Computed values

BNbO4 in I41/amd, (110) surface, 4.4 Å film; WC; electron affinity: 5.32 eV